DFT results

| Formula | Symmetry | System | Method | Result |
|---|---|---|---|---|
| Eu2ZrTiO6 | P4/mmm | - | MACE-MPA-0 (machine-learned potential) | lowest optical phonon at the zone centre (negative if imaginary) -107.2 cm⁻¹ |
| tetragonal La2NiSiO6 | P4/mmm, No. 123 | at 6 gigapascals | DFT-PBEsol | density of states within about 0.2 eV of the Fermi level 0.157 states/eV per atom; spin polarisation near the Fermi level -60.03 %; largest spin moment on one atom 0.412 μB |